formula & symmetry & theory & result \\
\hline
Ca$_{2}$IrAl$_{3}$ & R$\bar{3}$m, No. 166 & r2SCAN & nearest neighbours (Ir–Al) 2.72 Å; nearest neighbours (Ca–Al) 3.16 Å \\
Mg$_{3}$Ni$_{3}$MnO$_{8}$ & R$\bar{3}$m, No. 166 & r2SCAN+U & elastic constant (C11) 308 GPa; elastic constant (C12) 92.9 GPa; elastic constant (C13) 100 GPa; elastic constant (C33) 306 GPa; elastic constant (C44) 103 GPa; elastic constant (C14) 3.5 GPa \\